Calculated properties

amorphous InZnO_x (In/Zn = 5/1), 12 Zn atoms, pristine, quenched model 6 / r2SCAN with semicore states (remark: such values missed their lab check; a learned potential made the glass) / average absolute nuclear quadrupole coupling constant C_Q of ⁶⁷Zn across all sites: 22.0 MHz / average magnitude of C_Q(⁶⁷Zn) for the 10 Zn atoms bonded to 4 O: 22.8 MHz
a-In–Ga–Zn–O with cation ratio In:Ga:Zn = 2:3:1, 12 Zn atoms, pristine, quenched model 3 / r2SCAN with semicore states (remark: such values missed their lab check; a learned potential made the glass) / average absolute nuclear quadrupole coupling constant C_Q of ⁶⁷Zn across all sites: 23.5 MHz / average magnitude of C_Q(⁶⁷Zn) for the 6 Zn atoms bonded to 4 O: 22.7 MHz / average magnitude of C_Q(⁶⁷Zn) for the 5 Zn atoms bonded to 5 O: 19.1 MHz
amorphous InZnO_x (In/Zn = 1/2), undefected / HSE06 on r2SCAN geometries (remark: such values missed their lab check; a learned potential made the glass) / maximum mean magnitude of the ⁶⁷Zn nuclear quadrupole coupling constant C_Q over 7 quenched samples: 22.6 MHz / 1σ scatter of the mean absolute C_Q = e²qQ/h of ⁶⁷Zn over 7 quenched samples: 1.0 MHz
amorphous GaZnO_x (Ga/Zn = 1/1), 36 Zn atoms, pristine, quenched model 8 / r2SCAN with semicore states (remark: such values missed their lab check; a learned potential made the glass) / average absolute nuclear quadrupole coupling constant C_Q of ⁶⁷Zn across all sites: 21.9 MHz / average magnitude of C_Q(⁶⁷Zn) for the 29 Zn atoms bonded to 4 O: 22.0 MHz / average magnitude of C_Q(⁶⁷Zn) for the 7 Zn atoms bonded to 5 O: 21.5 MHz